* a-InGaZnO$_4$ (cooling rate 270 K/ps), Ga atom (bonded to 4 O and 1 H; to 5 O without the defect; 1.82 Å from the defect) at an O vacancy holding one H (charge +1; as H on metal; the missing O was bonded to 1 In, 1 Ga and 1 Zn; nearest metals Ga at 1.8 Å, Zn at 1.9 Å, In at 2.2 Å, Zn at 3.2 Å and Ga at 3.2 Å): r2SCAN meta-GGA (remark: such values missed their lab check; a learned potential made the glass) ⁷¹Ga quadrupole coupling C_Q (eQV_zz/h) -17.4 MHz, η (EFG) 0.22